AlZnCuSc in F-43m was studied in r²SCAN+rVV10, where its calculated VBM–CBM gap equals 0.00 eV. Within rVV10, SnS2 in P42/nmc is found to have a volume per atom of 26.3 Å³/atom. Zn4Pb4Se7Te in P3m1 (keeping the Cd4Zn4Se7Te lattice) was studied in r2SCAN, where its average nearest-neighbor distance ⟨d_NN⟩ equals 2.556 angstrom and its average Pb-site bond length (4 nearest neighbors) equals 2.819 angstrom. Within PBEsol, Rh7Cr3 in C2/m (remark: not the ground state) is found to have a calculated VBM–CBM gap of 0.00 eV. Hf2V3Rh in R-3m was studied in OFR2, where its N(E) within ~0.2 eV of E_F equals 0.611 states/eV per atom. Within RPA@r²SCAN, Sn3Se2Te in P-3m1 (started as P3m1) is found to have an E − E(P-3m1) of -0.18 meV/atom. Ga5CoFe4 in P4/mmm (biaxially strained by -1% in the (001) plane) was studied in SevenNet-l3i5 (machine-learned potential), where its total energy per atom referenced to zero strain equals 0.611 meV/atom and its mean in-plane stress (negative in compression) equals -0.782 GPa. Within HSE06, VBa2O3H in Immm is found to have a total magnetic moment per atom of 0.00 μ_B/atom.